| Crystal | Symmetry | Method | B0 [GPa] |
|---|---|---|---|
| YHfRuIr | I4/mmm, no. 139 | MACE-MPA-0 (machine-learned potential) | 161 |